Compound & Space group & Method & Volume per atom [Å^3/atom] \\
\hline
ordered Hg$_{0.5}$Zn$_{0.5}$Te & I$\bar{4}$2d, tetragonal & r²SCAN0 & 31 \\